1. wurtzite GaN (P63mc), Fe on Ga's site next to interstitial N, charge 0, spin 2, about Cs symmetry, nucleus: Ga with 4 N at 1.92 to 1.93 Å, 3.34 Å from the atom with the most spin, mean of 2 alike: PBEsol on HSE06 geometries (remark: the isotropic part lacks core polarization) Fermi contact term for ⁶⁹Ga 19.7 MHz, ⁶⁹Ga anisotropic hyperfine parameter b (A∥ = a + 2b) 1.81 MHz